First-principles data

The (110) surface of PtCu2Al (space group F-43m) (8.4 Å film) was studied in HSE06, where its WF equals 4.85 eV.
Within r2SCAN, the (001) surface of Ti6Ru5Ir (space group Immm) (6.5 Å film) is found to have a WF of 4.60 eV.
a (100)-oriented CoFe₅Mn₂ surface (space group I4mm, no. 107) (9.8 Å thick film) was studied in PBEsol, where its WF equals 4.93 eV.
The (001) surface of Co4GaSe8 (space group F-43m) (10.0 Å film) was studied in r2SCAN+rVV10, where its WF equals 5.38 eV.
Within HSE06, the (100) surface of YZrAs (space group I4/mmm) (8.1 Å film) is found to have a WF of 3.49 eV.
A (100) film of SrIn2Bi (about 10 Å thick (on the ordered crystal's own axes)) was studied in r2SCAN, where its WF equals 3.44 eV.
a (110)-oriented RhIrW₂ surface (space group P4/mmm, no. 123) (3.9 Å thick film) was studied in r2SCAN, where its WF equals 4.54 eV.
a (110)-oriented InIrO₄ surface (space group I4₁md, no. 109) (7.0 Å thick film) was studied in optB88-vdW, where its WF equals 6.23 eV.
A thin film exposing the (001) face of Zn₂Rh₄Sr₃ (slab thickness of about 8 Å, surface indexed in the ordered cell) was studied in WC+SOC, where its WF equals 2.89 eV.
Within mBEEF, a (110)-oriented Ni₄Si surface (space group I4/m, no. 87) (3.8 Å thick film) is found to have a WF of 4.72 eV.
a (010)-oriented Sn₃Co₂Y₃ surface (space group C2/m, no. 12) (4.3 Å thick film) was studied in r2SCAN, where its WF equals 4.13 eV.
a (001)-oriented PdZrGe surface (space group Pnma, no. 62) (3.8 Å thick film) was studied in HSE06, where its WF equals 3.34 eV.
a (110)-oriented ZnAg₂La₃ surface (space group P4/mmm, no. 123) (5.3 Å thick film) was studied in r2SCAN, where its WF equals 2.71 eV.
a (010)-oriented AgPt surface (space group Pmmn, no. 59) (7.1 Å thick film) was studied in LDA, where its WF equals 5.52 eV.
a (001)-oriented Zn₈Ag₂Ir surface (space group Immm, no. 71) (11.4 Å thick film) was studied in LDA, where its WF equals 4.03 eV.
Within PBEsol, a (112̄0)-oriented TlSmS₂ surface (space group R3̄m, no. 166) (6.1 Å thick film) is found to have a WF of 4.00 eV.
a (0001)-oriented CoMn₃ surface (space group P6₃/mmc, no. 194) (5.8 Å thick film) was studied in LDA (remark: doubtful), where its WF equals 5.03 eV.
Within HSEsol+SOC, the (100) surface of PbSn2Te3 (space group Immm) (6.7 Å film) (remark: doubtful) is found to have a WF of 4.49 eV.
a (100)-oriented SnPd₂Sc₂ surface (space group P4/mbm, no. 127) (3.7 Å thick film) was studied in r2SCAN+SOC, where its WF equals 4.06 eV.
The (100) surface of Fe4Pt2Pd3 (space group C2/m) (8.0 Å film) was studied in HSE06, where its WF equals 4.23 eV.
a (110)-oriented InPd₂Mg₃ surface (space group P4/mmm, no. 123) (6.6 Å thick film) was studied in HISS (remark: doubtful), where its WF equals 3.98 eV.
a (110)-oriented Ru₄WTi₅ surface (space group P4/mmm, no. 123) (8.6 Å thick film) was studied in r2SCAN+SOC, where its WF equals 4.63 eV.
Within HSE06, the (11-20) surface of NbNi2Al (space group P63/mmc) (10.0 Å film) is found to have a WF of 4.63 eV.
Within r2SCAN, a (110)-oriented AlIrTaLi surface (space group F4̄3m, no. 216) (10.8 Å thick film) is found to have a WF of 3.73 eV.
The (001) surface of TaNb2Mo3 (space group Pmma) (9.6 Å film) was studied in LDA, where its WF equals 3.58 eV.
Within LDA, a (001)-oriented Sr₈N₄O surface (space group F4̄3m, no. 216) (16.2 Å thick film) is found to have a WF of 2.73 eV.
a (100)-oriented Ga₂Zn₄Y surface (space group Cmmm, no. 65) (10.1 Å thick film) was studied in r2SCAN, where its WF equals 4.32 eV.
A thin film exposing the (100) face of AlIn₈ (approx. thickness 10 Å, Ga instead of the outermost In) was studied in optB88-vdW, where its WF equals 3.89 eV.
a (001)-oriented AgIrMoW surface (space group Pmma, no. 51) (9.8 Å thick film) was studied in HSEsol, where its WF equals 4.24 eV.
Within HSE06, a (101̄0)-oriented W₂Nb surface (space group P3̄m1, no. 164) (7.8 Å thick film) is found to have a WF of 3.90 eV.
a (010)-oriented Pt₅Mo surface (space group Cmmm, no. 65) (17.7 Å thick film) was studied in mBEEF, where its WF equals 5.36 eV.
Within HSE06, a (100) film of Pd4Au4Ag (about 8 Å thick (on the ordered crystal's own axes)) is found to have a WF of 5.16 eV.